Calculated properties

[r2SCAN+D4] SiI2 (R-3m): calculated bandgap energy = 1.77 eV
[HSE06+D3] Na2BaBi2 (R-3m): enthalpy of formation = -0.69 eV/atom
[DFT (r2SCAN)] MgGa2SiN4 (R-3): volume per atom = 16.3 A^3/atom
[DFT (r2SCAN)] ThB12 (Fm-3m): calculated density = 5.48 g cm⁻³, energy relative to competing phases = 27 meV atom⁻¹, cohesive energy of the solid = 6.43 eV/atom, DOS(E_F) = 0.12 per eV per atom
[derived from AMSET without the carriers' screening of phonons (r2SCAN's bands fitted to HSE06's, with spin-orbit coupling), and from the phonons' Boltzmann equation (r2SCAN+rVV10)] Tl3InTe4 (I-42m), temperature: 600, bands: hse06, carriers: electrons, doping: 19: peak n-type ZT at 600 K with the lattice thermal conductivity scaled from 300 K = 1.64
[DFT (r2SCAN)] MgS (P63mc): calculated minimum direct band gap = 4.14 eV
[DFT (r2SCAN)] Ru3Os6Ga3Al3GeSi8 (P-1): calculated density = 9.86 g cm⁻³, cohesive energy of the solid = 5.82 eV/atom
[MPB, on r2SCAN+rVV10 with the gap of HSE06] BiAsO4 (C2/c): min. wavelength for anomalous dispersion (negative β_2) in a waveguide = 575 nm
[DFT (r2SCAN)] YTa2O5N (P21), (100) face: surface formation energy = 1.51 J/m^2
[DFT (r2SCAN)] Th2SiH2S (P-6m2): volume per atom = 18.3 A^3/atom
[DFT (r2SCAN)] W4MoReO16F2 (C2/m): spectral width of the transparent region above the lowest plasmon frequency = 0.86 eV, spectral width of the hyperbolic region = 0.32 eV, CIELAB chroma C*_ab = 15, L* = 38, a* value = 5, CIELAB yellow-blue coordinate b* = -14
[DFT (r2SCAN)] verbeekite (PdSe2): calculated density = 6.96 g cm⁻³, energy relative to competing phases = -36 meV atom⁻¹, cohesive energy of the solid = 3.37 eV/atom [measured: PdSe2 (distorted pyrite-type orthorhombic, Pbca): density = 6.77 g/cm³]
[DFT (r2SCAN)] SrCaHgGe (P4/nmm), (201) face: surface formation energy = 0.67 J/m^2
[DFT (r2SCAN)] Ta8MoGa2Sn (P42/mmc), (113) face: surface formation energy = 2.20 J/m^2
[r2SCAN+U] CrHfAsO6 (P-31c): enthalpy of formation = -2.52 eV/atom
[a learned potential, harmonic, on a structure that the potential relaxed and DFT didn't] (SF3)(BF4) (I23): minimum optical mode frequency at Γ from a machine-learning force field (MLFF, imaginary modes negative) = 37 cm^-1, MLIP highest zone-center phonon frequency without the non-analytical correction = 1205 cm^-1, lowest cell-doubling zone-boundary phonon frequency (MLIP, imaginary modes shown as negative) = -7 cm^-1, phonon ω_max (MLIP) = 1229 cm^-1